Simulation summary

GGA-PBEsol predicts that atomic O_ads on the (0001) face of Ru (elemental ruthenium) (space group P6_3/mmc) (unreconstructed, with the A step (close-packed, with a square microfacet), on the vicinal (01-19) surface with terraces 10.5 Å wide on average, between A and B steps in turn, one O per 8.1 Å of step) (remark: not checked against measurements; the binding is too near zero to tell its sign) has an energy gain on moving from the preferred terrace site to the preferred step site (positive if more stable at the step) of 0.03 eV, a change in step energy per unit length on moving O from the terrace to the step of -3 meV/Å, a log₁₀(θ_step/θ_terrace) for the most favorable step and terrace sites in the dilute Boltzmann limit at 25 °C of 0.5, a log₁₀(θ_step/θ_terrace) for the most favorable step and terrace sites in the dilute Boltzmann limit at 200 °C of 0.3 and a log₁₀(θ_step/θ_terrace) for the most favorable step and terrace sites in the dilute Boltzmann limit at 400 °C of 0.2.
GGA-PBEsol predicts that atomic S_ads on the (100) face of Cu (copper) (space group Fm-3m) (unreconstructed, with the step along [011], on the vicinal (9 -1 1) surface with terraces 11.4 Å wide, one S per 7.6 Å of step) (remark: not checked against measurements; the binding is too near zero to tell its sign) has an energy gain on moving from the preferred terrace site to the preferred step site (positive if more stable at the step) of 0.02 eV, a change in step energy per unit length on moving S from the terrace to the step of -2 meV/Å, a log₁₀(θ_step/θ_terrace) for the most favorable step and terrace sites in the dilute Boltzmann limit at 25 °C of 0.3, a log₁₀(θ_step/θ_terrace) for the most favorable step and terrace sites in the dilute Boltzmann limit at 200 °C of 0.2 and a log₁₀(θ_step/θ_terrace) for the most favorable step and terrace sites in the dilute Boltzmann limit at 400 °C of 0.1.